First-principles data

Within PBEsol, NaRhSe2 (R-3m) is found to have an average electron effective mass of 0.25 mₑ.

In5Ga3Se7S (P3m1) was studied in rev-vdW-DF2, where its formation enthalpy equals -0.50 eV per atom.

Within HSE06, CsAlS2 (R-3m) is found to have a calculated density of 4.040 g/cm³, an average distance from each atom to its closest neighbor of 2.707 angstrom, a lattice parameter a of 3.681 angstrom, a lattice parameter c of 23.54 angstrom and a mean bond length between the Al site and its 6 nearest neighbours of 2.477 angstrom.

Nb4W5 (I4/mmm) (+3.6% uniaxial strain along [110]) was studied in PET-OMAD-S (machine-learned potential), where its strain energy per atom equals 12.71 meV per atom and its axial stress under uniaxial loading (tensile positive) equals 6.965 GPa.

Within DD-PBE0, KNbO3 (Pm-3m) is found to have a theoretical E_g of 2.73 eV.

Al8P5As3 (Pm) was studied in HSE06, where its theoretical E_g equals 2.02 eV.

MnCu2Ga (F-43m) was studied in r2SCAN-L, where its total magnetic moment per atom equals 0.88 Bohr magnetons per atom.

Within LDA, Ta3NbW2Co2 (Pmm2) is found to have a density of states N(E) averaged over approximately E_F ± 0.2 eV of 0.931 states/eV per atom.

Within PBEsol, Mo4Al (I4/m) is found to have a density of states N(E) averaged over approximately E_F ± 0.2 eV of 0.561 states/eV per atom, a Hill-averaged shear modulus G_H of 113.3 GPa, an isotropic Young's modulus in the Voigt–Reuss–Hill (VRH) scheme of 293.1 GPa, a c11 of 382.2 GPa, a c12 of 150.5 GPa and a c13 of 169.8 GPa.

Within HSE06, Li2GeI4 (I4/mmm) is found to have a theoretical minimum direct band gap of 1.272 eV and a hole effective mass (harmonic mean over directions) of 0.149 mₑ.

Mn2Fe2Pt3 (Imm2) was studied in PBEsol (remark: doubtful), where its calculated density equals 14.85 g/cm³, its average distance from each atom to its closest neighbor equals 2.482 angstrom, its lattice parameter a equals 2.647 angstrom, its lattice constant b equals 3.588 angstrom, its lattice parameter c equals 19.00 angstrom and its mean bond length between the Pt site and its 14 nearest neighbours equals 2.846 angstrom.

Y2CuAgSe4 (Pm) was studied in HSE06, where its theoretical E_g equals 2.19 eV.

Within HSE06, Fe6CN2 (P-31m) (at 5 GPa) is found to have a theoretical E_g of 0.00 eV.

ZrTi2Pt2NiGe3 (P1) (P1 order with 50% unlike pairs) was studied in HSE06, where its cell volume per atom equals 17.2 Å^3/atom.

Within mBJ, Mg3SnSi2O8 (C2/m) (-1% biaxial strain in the (100) plane) is found to have a theoretical E_g of 3.21 eV.

Bi4As3Se (Pm) was studied in r2SCAN, where its wavenumber of the lowest-lying optical phonon at the Brillouin zone centre (negative if imaginary) equals 37.13 cm^-1.

In3Al2P3As2 (R3m) was studied in PBEsol, where its average electron effective mass equals 0.07 mₑ.

Within SevenNet-0 (machine-learned potential), BaNi2Sb2 (I4/mmm) is found to have a formation enthalpy of -0.56 eV per atom.

SnS2 (Fd-3m) was studied in r2SCAN, where its cell volume per atom equals 23.6 Å^3/atom.

Within PBEsol, Fe3Pt2Ni5 (P4/mmm) is found to have a formation enthalpy of -0.04 eV per atom.

Within LDA, Ti5Co3 (P4/mmm) (at 3 GPa) is found to have a density of states N(E) averaged over approximately E_F ± 0.2 eV of 1.001 states/eV per atom.

PdNi7Si8 (Cm) (+2% biaxial strain in the (010) plane) was studied in MACE-MPA-0 (machine-learned potential), where its cell volume per atom equals 12.5 Å^3/atom.

Within r2SCAN, Ru3Co2Al5 (R-3m) (at 3 GPa) is found to have a cell volume per atom of 12.4 Å^3/atom.

Within PBEsol, La3LuCu4Sn2 (Amm2) is found to have a density of states N(E) averaged over approximately E_F ± 0.2 eV of 0.610 states/eV per atom.